Simulation summary

With PBEsol, we obtain for monoclinic Al6As5P [Cm] a directional harmonic mean hole mass ⟨1/m_h*⟩⁻¹ of 0.241 m_0.

Calculations on a (110) thin film of CoSi2 (about 11 Å thick) with PBEsol yield a density of states N(E) averaged over approximately E_F ± 0.2 eV of 0.453 states/eV per atom.

Calculations on tetragonal Na2LaLuO4 [I-4m2] with PBE yield a bulk modulus B of 94 GPa.

Calculations on a (100) slab of tetragonal HfTiO4 [P-421m] (7.1 Å film) with PBE yield an ionization energy of 7.59 eV.

With SevenNet-0 (machine-learned potential), we obtain for the neutral mercury vacancy (VHg) (site 1 of 3) in trigonal Cd3Hg3Se2Te4 [P3m1] (36-atom cell, from the pure elements) a formation energy of 0.96 eV.

Calculations on monoclinic GaAl5As5P [Pm] with PBE0 yield a computed E_g of 2.68 eV.

With PBE, we obtain for a (110) slab of tetragonal InPbTe2 [P4/mmm] (12.6 Å film) a work function of 4.27 eV.

Calculations on the neutral oxygen vacancy (VO) (6-fold site) in orthorhombic BaPbZr2O6 [Amm2] (30-atom cell) with HSE06@PBE (remark: doubtful) yield a computed highest occupied to lowest unoccupied eigenvalue gap of 0.145 eV.

With LDA, we obtain for a two-dimensional (2D) nanosheet of monoclinic Mo3S4Se2 [Cm] (2 layers) (remark: doubtful) an ionization energy of 5.01 eV.

Calculations on a (010) slab of monoclinic InGa3As4 [Cm] (8.2 Å film) with PBE (remark: doubtful: it includes the strain energy of another functional's geometry) yield a surface formation energy of 0.43 J m⁻².

With r2SCAN, we obtain for NbW2S6 [Cm] (remark: doubtful: it includes the strain energy of another functional's geometry) a ΔE_f of -1.02 eV atom⁻¹.

With PBE, we obtain for a neutral tin-on-cadmium antisite (SnCd) in rhombohedral CdSnF6 [R-3] (32-atom cell) an average outward movement of the atoms coordinating the defect site of 0.097 Å and a maximum displacement of a host atom from its unrelaxed position of 0.157 Å.

Calculations on a neutral Ga-on-P antisite (site 3 of 4) in InGa3Al2P6 [R3] (24-atom cell) with PBEsol yield an average outward movement of the atoms coordinating the defect site of 0.077 Å and a maximum displacement of a host atom from its unrelaxed position of 0.161 Å.

With MACE-MPA-0+D3(BJ) (machine-learned potential), we obtain for rhombohedral InGa4P3As2 [R3m] a ΔE_f of -0.30 eV atom⁻¹.

With PBE, we obtain for a (11-20) slab of trigonal Li5Al4 [P-3m1] (8.9 Å film) a work function of 3.94 eV.

Calculations on a (110) slab of orthorhombic PdNiGe2 [Pmm2] (7.3 Å film) with r2SCAN (remark: doubtful) yield a density of states N(E) averaged over approximately E_F ± 0.2 eV of 0.427 states/eV per atom.

With PBEsol, we obtain for a (100) film of Ag3Sn (about 7 Å thick, with Ni for the outermost Ag) a work function of 4.55 eV.

When CdSiO3 (phase not stated) is measured, the formation enthalpy is -1189 kJ/mol, or -2.465 eV/atom (298 K). Calculations on monoclinic CdSiO3 [C2/m] with MACE-MPA-0 (machine-learned potential) yield a ΔE_f of -1.98 eV atom⁻¹.

With r2SCAN+D3(BJ), we obtain for a (111) slab of Au (16.5 Å film) a density of states N(E) averaged over approximately E_F ± 0.2 eV of 0.282 states/eV per atom.

With PBEsol, we obtain for monoclinic LuScY2O6 [Cm] a mean clamped-ion dielectric constant of 4.299 and a directionally averaged long-wavelength refractive index of 2.073.

Calculations on a (111) slab of antifluorite Li2Te (11.2 Å film) with HSE06@PBE yield a computed E_g of 3.49 eV.

Calculations on rhombohedral La4Zr3O12 [R-3] with MACE-MPA-0 (machine-learned potential) yield an atomic volume of 14.1 A^3/atom.

Calculations on a (110) slab of orthorhombic ZrGeTe4 [Cmc21] (3.8 Å film) with PBE yield a mean distance to the closest neighbouring atom of 2.703 Å, a height difference between the highest and lowest nuclei in the film of 4.477 Å and a minimum distance between any two atoms of 2.625 Å.

With PBE, we obtain for a (100) slab of tetragonal IrCuAl4 [I422] (6.1 Å film) a surface formation energy of 1.48 J m⁻².